DFT results

Ti at the bcc W Σ9 (114)[1-10] symmetric tilt GB, W substitutional site, 2.7 Å off the boundary plane, 1 solute/0.85 nm²
functional: DFT (r2SCAN)
remark: this method missed its lab check
segregation energy from substitutional solution in bulk tungsten (negative when the solute is bound): 0.13 eV